Within r2SCAN meta-GGA, the neutral point defect V$_{\mathrm{Ag}}$ (site 1 of 4) in Ag$_{7}$In$_{3}$ (P-1, No. 2) (30-atom cell) is found to have a mean radial displacement of the defect's first coordination shell (positive outward) of -0.046 Å and a largest displacement magnitude among host-lattice atoms of 0.211 Å.
A neutral Pd vacancy in ScPdCu (Cmcm) (36-atom cell) was studied in r2SCAN meta-GGA, where its mean radial displacement of the defect's first coordination shell (positive outward) equals -0.023 Å and its largest displacement magnitude among host-lattice atoms equals 0.205 Å.
Within r2SCAN meta-GGA, the neutral point defect V$_{\mathrm{Si}}$ (8-fold site) in Nb$_{5}$Si$_{4}$ (P6$_{3}$/mcm, No. 193) (36-atom cell) is found to have a mean radial displacement of the defect's first coordination shell (positive outward) of -0.070 Å and a largest displacement magnitude among host-lattice atoms of 0.088 Å.
The neutral point defect V$_{\mathrm{Ca}}$ (site 2 of 2) in AgCa$_{2}$O$_{6}$Ru (R3, No. 146) (40-atom cell) was studied in r2SCAN meta-GGA (remark: doubtful: the run may have ended in a false, metastable or unconverged electronic or spin state), where its mean radial displacement of the defect's first coordination shell (positive outward) equals 0.095 Å and its largest displacement magnitude among host-lattice atoms equals 0.121 Å.
The neutral point defect V$_{\mathrm{Ga}}$ in Al$_{3}$GaPSb$_{3}$ (R3m, No. 160) (32-atom cell) was studied in r2SCAN meta-GGA, where its mean radial displacement of the defect's first coordination shell (positive outward) equals -0.034 Å and its largest displacement magnitude among host-lattice atoms equals 0.448 Å.
The neutral point defect In$_{\mathrm{Sb}}$ (site 1 of 2) in In$_{2}$PSb (P1, No. 1) (32-atom cell) was studied in r2SCAN meta-GGA, where its mean radial displacement of the defect's first coordination shell (positive outward) equals -0.015 Å and its largest displacement magnitude among host-lattice atoms equals 0.314 Å.
Within r2SCAN meta-GGA, the neutral point defect V$_{\mathrm{Ga}}$ (4-fold site) in Ba$_{5}$Ga$_{5}$Si (P-6m2, No. 187) (33-atom cell) is found to have a mean radial displacement of the defect's first coordination shell (positive outward) of -0.044 Å and a largest displacement magnitude among host-lattice atoms of 0.297 Å.
Within r2SCAN meta-GGA, the neutral point defect V$_{\mathrm{N}}$ (next to 2 Hf, 1 Ti and 3 Zr) in HfN$_{6}$TiZr$_{4}$ (Pm, No. 6) (24-atom cell) is found to have a mean radial displacement of the defect's first coordination shell (positive outward) of 0.040 Å and a largest displacement magnitude among host-lattice atoms of 0.097 Å.